Calculated properties

Q: What does RPBE on rescaled r²SCAN geometries give for H at a vacancy trap on the C sublattice of tantalum hemicarbide (P-3m1, no. 164) (H coordinated by 6 Ta, vacancy formation energy included, H referenced to H2 gas and removed C to elemental C) (remark: not checked against measurements)?
A: The solution energy (without zero-point energy) is 2.84 eV and the solution energy (with zero-point energy from r2SCAN) is 2.82 eV.

Task: estimate the optB88-vdW on rev-vdW-DF2 geometries result for an ordered monolayer of the thiol C2H6S (R-SH → RS* + ½ H2, R = ethyl) on bare Cu(111) (5.21 molecules per nm², 2 per cell) (remark: not checked against measurements; without the metal adatoms that real thiolates bind).
Answer: reaction energy per molecule (from the uncoated surface and the gas, negative if favourable) -1.22 eV

Q: What does one-shot HSE06 on r²SCAN+rVV10 orbitals and geometries give for a free-standing (111) film of 2 cation layers cut from polar orthorhombic (Pca21) ZrO2 (polar axis c, with 1 × (F⁻ added on the positive face and O replaced by F on the negative face) per 46 Å² cell) (remark: not checked against measurements)?
A: The surface energy (mean of both faces, relative to the crystal and free HF and H2O at 0 K) is 0.69 J/m², the energy relative to the bulk monoclinic (P21/c) phase and free HF and H2O at 0 K is 556.1 meV per cation, the energy of the crystal that it was cut from relative to the bulk monoclinic (P21/c) phase is 62.4 meV per cation, the energy change from the bare film (per pair of charges put on the faces, taking up HF and giving off H2O, negative if favorable) is -2.515 eV and the change in ionisation energy from the bare film (from the bulk band edge, mean of both faces) is 0.24 eV.

Task: estimate the r²SCAN result for P21/c ZrO2 co-doped with 6.25% Ga and 6.25% Sc on the cation sublattice, charge-compensated by vacancies on 3.12% of O sites (cell and ions relaxed to zero stress, single Zr28Ga2Sc2O62 SQS cell).
Answer: mean static permittivity (at fixed strain) 20.0, lowest principal static permittivity (at fixed strain) 17.3, middle principal static permittivity (at fixed strain) 20.8 and highest principal static permittivity (at fixed strain) 22.0

Q: What does rev-vdW-DF2 give for Al(acetylacetonate)I2/NiAl(110) (Al/Ni-terminated) (acac: acetylacetonate)?
A: The zero-point energy change on adsorption is -0.03 eV, the net Bader charge on the adsorbate is -1.35 e, the work function change on adsorption (one adsorbate per 1.64 nm²) is -0.34 eV and the highest harmonic wavenumber of the adsorbate is 3022 cm-1.

Task: estimate the ωB97M-V//PBE0-D3(BJ) result for the gas-phase reaction CFCl3 → CFCl2 + Cl.
Answer: bond dissociation enthalpy at 298 K 317.2 kJ/mol, Gibbs energy of reaction at 298 K and 1 bar 271 kJ/mol, Gibbs energy of reaction at 500 K and 1 bar 240 kJ/mol and Gibbs energy of reaction at 700 K and 1 bar 209 kJ/mol

Task: estimate the harmonic transition-state theory on optB88-vdW//rev-vdW-DF2 result for the reaction Ru(EtCp)2* → Ru(cyclo[C(CHCH3)CHCHCHCH])(EtCp)* + H* on Ru(0001) precovered with 7.5 NH per nm² (in-plane cell area 1.59 nm²) (remark: the same calculation in rev-vdW-DF2 missed its lab check on clean surfaces' barriers; may be too fast, as any rise to the separated fragments isn't counted).
Answer: log10 of the forward rate constant in s⁻¹ (200 °C) -0.2, log10 of the forward rate constant in s⁻¹ (300 °C) 2.0 and log10 of the forward rate constant in s⁻¹ (400 °C) 3.6

Task: estimate the PBEsol ΔSCF on r²SCAN+rVV10 geometries result for an F atom (bonded to Ga and Zn of the surface) of reacted F2 (split into F (on Ga and Zn) and F (on Ga)) on amorphous InGaZnO4 surface with OH at an areal density of 6.9 nm⁻² (at a coverage of 0.86/nm²) (remark: its lab check passed, but had no case like this; one small patch, and a learned potential made the glass; the surface is metastable, as it has a lower form; other products may be lower).
Answer: core-level F 1s binding energy (from the vacuum level of the adsorbate-free surface, calibrated to one measured line) 688.65 eV

Q: What does rev-vdW-DF2 give for outward diffusive transport of N at the mixed Ni–Si termination of NiSi(111) (axes b < a < c, 1.3 N atoms/nm², from its most stable site 2.15 to 4.3 Å deep to that up to 2.15 Å deep) (remark: not checked against measurements; a whole plane shifted sideways, so it may depend on the slab's size)?
A: The overall barrier (without zero-point energy) is 0.91 eV, the zero-point correction to the barrier is -0.03 eV and the rate prefactor (300 °C) is 7.8e+12 s⁻¹.

Task: estimate the PBE0-D3(BJ)//ωB97X-D3(BJ) result for the gas-phase dissociative ionization e⁻ + InCpMe → InMe + Cp⁺ + 2 e⁻ (remark: not checked against measurements).
Answer: thermochemical threshold energy at 0 K 9.45 eV

Q: What does scalar-relativistic MP2 give for a pair of neutral C and Sb atoms in vacuum (lowest electronic state found, head-on collision, vs. center-of-mass energy) (remark: not checked against measurements)?
A: The distance of closest approach (at 1 eV) is 1.505 Å, the distance of closest approach (at 3 eV) is 1.441 Å, the distance of closest approach (at 10 eV) is 1.309 Å, the distance of closest approach (at 30 eV) is 1.125 Å, the distance of closest approach (at 100 eV) is 0.867 Å and the distance of closest approach (at 300 eV) is 0.642 Å.

Q: What does r²SCAN give for Mo2CoB2 (Immm, no. 71) (r2SCAN-relaxed structure, a < b < c)?
A: The ballistic conductance per area (across the (001) plane) is 0.583 ×10¹⁵ S/m², the ballistic conductance per area (across the (100) plane) is 0.724 ×10¹⁵ S/m², the ballistic conductance per area (across the (010) plane) is 0.816 ×10¹⁵ S/m², the ballistic conductance per area (across the (110) plane) is 0.748 ×10¹⁵ S/m², the ballistic conductance per area (across the (101) plane) is 0.706 ×10¹⁵ S/m² and the ballistic conductance per area (across the (011) plane) is 0.760 ×10¹⁵ S/m².

Q: What does r²SCAN+rVV10 give for CF3COOH/hydroxylated α-Al2O3(0001), bridging OH density 15.3 nm⁻² (undissociated, 0.73 molecules/nm²) (remark: partly dissociated, with a bond stretched by over 18%)?
A: The net Bader charge on the adsorbate is -0.13 e and the vacuum level shift on adsorption is 0.96 eV.

Q: What does rev-vdW-DF2 give for the band of the bend of NH bonded to two Si (mixed with the antisymmetric Si-N stretch of NH bonded to two Si; 9 modes per cell) on β-Si3N4(0001) with 6.0 Si-H and 6.0 NH per nm² (in-plane cell area of 1.5 nm²) (remark: such values missed their lab check in r2SCAN+rVV10)?
A: The harmonic wavenumber (intensity-weighted mean) is 1128 cm-1.

Task: estimate the transition-state theory on HSE06-D3(BJ)//r²SCAN+rVV10 with a CCSD(T) cluster correction result for the etch step (*O)3TiF + H2O(g) → (*O)2TiF(OH)···*OH (H2O adding across the Ti-O back bond; Ti in place of the reacting Si atom) on OH-terminated SiO2(101) (α-cristobalite, single silanols, 4.9 OH nm⁻²) (simulation cell of 1.63 nm²) (remark: r2SCAN+rVV10 missed its lab check on barriers).
Answer: log10 of the rate of crossing the barrier in s⁻¹ (from the gas at 1 Torr, per free site, 25 °C) -0.1, log10 of the rate of crossing the barrier in s⁻¹ (from the gas at 1 Torr, per free site, 250 °C) 0.8, log10 of the rate of crossing the barrier in s⁻¹ (from the gas at 1 Torr, per free site, 600 °C) 1.4, log10 of the rate constant of crossing the barrier in s⁻¹ (from the adsorbed state, 25 °C) 1.2, log10 of the rate constant of crossing the barrier in s⁻¹ (from the adsorbed state, 250 °C) 6.3 and log10 of the rate constant of crossing the barrier in s⁻¹ (from the adsorbed state, 600 °C) 9.0

Task: estimate the r²SCAN+rVV10 result for (0001)-oriented wurtzite Al0.75Y0.25N between short-circuited silicon-terminated NiSi2(111) electrodes (8 cation planes thick, ordered alloy with zigzag chains of the rarer cation, fluorite-type NiSi2 strained to fit the film, abrupt single-domain model, at the interface that the polarization points toward) (remark: not checked against measurements).
Answer: areal density of contacts from the film's Y to the electrode's Ni 2.7 per nm², shortest length of contacts from the film's Y to the electrode's Ni 3.19 Å and mean length of contacts from the film's Y to the electrode's Ni 3.19 Å

Q: What does ωB97X-D3(BJ) give for gaseous MoCl5(NHtBu)⁺ (doublet, rearranged, cation of: (tert-butylamido)pentachloromolybdenum) (remark: the ion is at best metastable)?
A: The Hirshfeld charge on the Mo atom is 0.67 e, the least positive Hirshfeld charge on one Cl atom is -0.11 e, the most positive Hirshfeld charge on one Cl atom is 0.18 e, the Hirshfeld spin population on the Mo atom is 0.79, the lowest Hirshfeld spin population on one Cl atom is -0.01 and the highest Hirshfeld spin population on one Cl atom is 0.08.

Task: estimate the r²SCAN ΔSCF on r²SCAN+rVV10 geometries result for a Hf atom (in C8H20HfN2; bonded to 2 N, and to 4 O of the surface) of the adsorbed product of the step O-H* + O-Hf(NEt2)3* → (O)2Hf(NEt2)2* + HNEt2 (earlier: Hf(NEt2)4 binds at O-H and loses NEt2 as HNEt2) on hydroxylated monoclinic HfO2(-111), with 2.3 terminal OH and 2.3 bridging OH per nm² (coverage 0.76 per nm²) (remark: not checked against measurements; the product may have lower forms; less sure for a transition metal in a compound).
Answer: core-level Hf 4f7/2 binding-energy shift (relative to Hf bonded to 4 N in gaseous Hf(NEt2)4) 0.29 eV, initial-state part of the Hf 4f7/2 shift (relative to Hf bonded to 4 N in gaseous Hf(NEt2)4) 1.00 eV and final-state (screening) part of the Hf 4f7/2 shift (relative to Hf bonded to 4 N in gaseous Hf(NEt2)4) -0.71 eV

Task: estimate the r²SCAN+rVV10 result for the band of the bend of SiH bonded to three Si (2 modes per cell) at the reacting site after the step H2Se(g) → SeH* + H* (at the two atoms of one dimer (bare Si and bare Si)) on otherwise Cl-terminated Si(001)-2×1 (in-plane cell area of 2.4 nm²) (remark: the product may have lower forms).
Answer: harmonic wavenumber (intensity-weighted mean) 612 cm-1 and harmonic wavenumber with D in place of H 457 cm-1

Q: What does PBE0-D3(BJ)//ωB97X-D3(BJ) give for the gas-phase oxidative addition Co(CH2CHCH2)(CO)2 + Si2H6 → Co(CH2CHCH2)(SiH3)2(CO)2 (remark: the same calculation in ωB97M-V missed its lab check on transition metals' reaction enthalpies; the bond is only partly broken in the product)?
A: The reaction enthalpy at 298 K is -61.0 kJ/mol.

Q: What does PBE0-D3(BJ) give for the gas-phase reaction Pd(nacnac)2 → Pd(nacnac) + nacnac (nacnac: N,N'-dimethyl-2,4-pentanediiminato) (remark: not checked against measurements)?
A: The bond dissociation enthalpy at 298 K is 297.0 kJ/mol and the reaction entropy at 298 K and 1 bar is 269 J/(mol K).

Q: What does r²SCAN give for the F dopant at the O site of amorphous In-Zn-O with cation ratio In:Zn = 1:2 (at an O site originally bonded to Zn at 1.95 Å, In at 2.15 Å, In at 2.23 Å, Zn at 2.46 Å, In at 2.48 Å) (remark: a learned potential made the glass; not checked against measurements; one site in one model)?
A: The reaction energy of filling the O vacancy (negative if favourable) (from ½F2, charge 0 when empty and +1 when filled, Fermi level at the conduction band minimum) is -5.29 eV and the reaction energy of filling the O vacancy (negative if favourable) (from ½F2, charge +2 when empty and +1 when filled, Fermi level at the conduction band minimum) is -3.25 eV.

Q: What does GGA-PBEsol give for wurtzite AlN with Hf on 6.25% of the cation sites and compensating vacancies on 2.08% of the cation sites ((0001) film at +3% biaxial strain, one quasi-random Al44Hf3N48 cell) (remark: not checked against measurements)?
A: The lattice constant a is 3.242 Å and the lattice constant c is 4.875 Å.

Task: estimate the ωB97X-D3(BJ) result for the gas-phase silylation Ru(acac)2(CO)2 + Si2H6 → Ru(SiH3)(acac)(CO)2 + SiH3OC(CH3)(CHC(CH3)(O)) (acac: acetylacetonate).
Answer: reaction entropy at 298 K and 1 bar 36.2 J/(mol K) and zero-point contribution to the reaction enthalpy 4.5 kJ/mol